{"formula": "wurtzite ZnO with Cd on 8.33% of the cation sites", "case": "stress-free, one quasi-random Zn44Cd4O48 cell, single domain", "xc": "DFT-LDA", "remark": "not checked against measurements", "piezoelectric stress coefficient e33 [C/m²]": 1.35, "piezoelectric stress coefficient e31 [C/m²]": -0.69, "piezoelectric stress coefficient e15 [C/m²]": -0.54, "effective thin-film piezoelectric coefficient e31,f [C/m²]": -1.43}
{"formula": "the third transition state in the aqueous cleavage of the Ga-O bond of Ga(OH)2(H2O)-OSi(OH)3 (a cluster model of a silicate of Ga) by F⁻", "case": "3 further explicit waters, etchant at 1 mol/L, a path on which the metal first binds the new group; at this point: Ga-O breaks", "xc": "B3LYP-D4/C-PCM", "Ga–O distance to the leaving group [Å]": 2.635, "absolute value of the imaginary frequency [cm⁻¹]": 37}
{"formula": "H2S adsorbed on Si(111), with one H on each top Si atom", "case": "coverage 0.87 per nm², intact", "xc": "rev-vdW-DF2//r2SCAN+rVV10", "remark": "not checked against measurements", "E_slab+ads − E_slab − E_ads,free [eV]": -0.13}
{"formula": "ferroelectric LiTaO3", "sg": "R3c, No. 161", "case": "B_O defect, growth conditions chosen to minimise the dopant's formation energy, chemical potentials of -0.67 eV (B) and -4.06 eV (O) referenced to the elements", "xc": "r2SCAN with HSE06 band edges", "remark": "an unsure finite-size correction; not checked against measurements", "defect formation energy of the +5 charge state for E_F at the valence band edge [eV]": -15.82, "defect formation energy at mid-gap [eV]": -2.22}
{"formula": "the aqueous cleavage of the Si-N bond of SiH(NH2)2-NHSiH3 (a cluster model of hydrogen-rich nitride or polysilazane) by water (helped by H3PO4)", "case": "3 further explicit waters, etchant at 1 mol/L, associative path", "xc": "LC-ωPBE-D3(BJ)/SMD//B3LYP-D4", "remark": "this method missed its lab check; in ωB97M-V/SMD it lies below a neighboring minimum, so is no barrier from that side", "Gibbs free energy change at 25 °C from the separated reactants to transition state 4 (H-transfer step) [kJ mol⁻¹]": -55.7, "Gibbs energy of the sixth transition state relative to the separated reactants (H transfer, 25 °C) [kJ/mol]": -36.7, "Gibbs energy of the seventh transition state relative to the separated reactants (H transfer, 25 °C) [kJ/mol]": -29.1}
{"formula": "gas-phase reaction cyclo[C(CH(CH3)2)CH2CH2C(CH3)CHCH] → cyclo[C(CH(CH3)2)CHCH2C(CH3)CHCH] + H", "xc": "a collision-limit estimate on r2SCAN-D4//PBE0-D3(BJ) with Lindemann falloff", "remark": "not checked against measurements", "log k upper limit (base 10, k in s⁻¹) at 300 °C and 100 Pa N2": -9.6}
{"formula": "tetragonal ZrSiO4", "sg": "I4_1/amd, No. 141", "case": "Sn_Zr defect", "xc": "r2SCAN with HSE06 band edges", "remark": "a further charge may be stable", "maximum stable charge state [e]": 0.00, "lowest stable defect charge state [e]": -2}
{"formula": "Si4O5N2 film on the Si(001) substrate", "case": "O atom (bonded to 2 Si at 1.61 to 1.62 Å with an angle of 148°; 3.0 Å from the defect's centre; 2.6 Å into the amorphous Si4O5N2 from the interface) at an N dangling bond (backed by two Si) with S in place of the N (charge 0; 4.8 Å into the amorphous Si4O5N2 from the interface) in a stack", "xc": "r2SCAN ΔSCF on HSE06 geometries", "remark": "atoms' shifts narrowly missed their lab check; one small model of the interface", "O 1s binding energy shift with respect to the same atom without the defect [eV]": 0.06}
{"formula": "gas-phase reaction Al(iPr-amd)I2 → AlHI2 + CH3CH(CH3)NC(CH3)NC(CH3)CH3", "case": "iPr-amd: N,N'-diisopropylacetamidinate", "xc": "r2SCAN+rVV10//PBE0-D3(BJ)", "remark": "the same calculation in ωB97M-V missed its lab check on main-group barriers; the saddle lies below the separated products; a bond opens before this saddle, over an unknown barrier", "activation enthalpy of an individual reaction step at 298 K [kJ mol⁻¹]": 172.9}
{"formula": "4H-SiC", "sg": "P6_3mc, No. 186", "case": "nearest-neighbor O_i–P_C pair, 4H polytype, charge -1, Cs symmetry, local vibrational mode: the only one found about its light atoms, mainly a stretch of Si-O", "xc": "RPBE at r2SCAN's lattice", "remark": "the structure may be metastable in r2SCAN", "harmonic vibrational frequency [cm⁻¹]": 994}
{"formula": "cubic Pt", "sg": "Fm-3m, No. 225", "case": "unsupported nanowire of diameter 0.64 nm with its axis along [110], made, 6-atom repeat unit, axial transport at 300 K", "xc": "r2SCAN on rescaled PBEsol geometries", "remark": "not checked against measurements", "G_ball (ΔE_F = -0.2 eV) [G₀]": 6.51, "G_ball (ΔE_F = -0.1 eV) [G₀]": 5.67, "G_ball (ΔE_F = +0.1 eV) [G₀]": 5.21, "G_ball (ΔE_F = +0.2 eV) [G₀]": 5.89}
{"formula": "a shorted capacitor of tetragonal (P4mm) PbTiO3 (001) between Ir(001) electrodes", "case": "17 cation planes thick, ending in PbO, fcc Ir strained to fit the film, abrupt single-domain model", "xc": "PBEsol on r2SCAN+rVV10 geometries", "remark": "the same calculation in HSE06 missed its lab check", "electron barrier height for polarization directed away from the interface [eV]": 0.65, "electron injection barrier at the electrode to which the polarization points [eV]": 0.82, "Φ_p (P pointing away from the interface) [eV]": 1.06, "hole injection barrier at the electrode to which the polarization points [eV]": 0.89}
{"formula": "I-covered Mo(110) (3.6 I atoms per nm² on the terrace)", "case": "etch step *MoI3 + *I → MoI4(g) (the Mo is an adatom, and takes I from the terrace), 1.12 nm² surface cell", "xc": "rev-vdW-DF2//r2SCAN+rVV10", "remark": "not checked against measurements; the open-shell product is less sure", "reaction energy to the separated products [eV]": 6.70, "desorption energy of the gaseous reaction product [eV]": 6.74}
{"formula": "gas-phase fragmentation of the MoOCl3⁻ anion to MoOCl2⁻ and atomic chlorine", "xc": "ωB97M-V//ωB97X-D3(BJ)", "remark": "not checked against measurements", "dissociation energy D_0 [eV]": 4.25}
{"formula": "gas-phase dissociation Ru(Me-amd)(CO)2 → Ru(Me-amd)(CO) + CO", "case": "Me-amd: N,N'-dimethylacetamidinato", "xc": "PBE0-D3(BJ)//ωB97X-D3(BJ)", "remark": "not checked against measurements", "bond dissociation energy (BDE) at 0 K [eV]": 2.45}
{"formula": "tetragonal Al3Nb", "sg": "I4/mmm, No. 139", "case": "v_Al defect, D0_22 phase, 2-fold Wyckoff position with site symmetry 4/mmm", "xc": "r2SCAN meta-GGA", "ΔV_rel, 108-site supercell [Å3]": -2.3}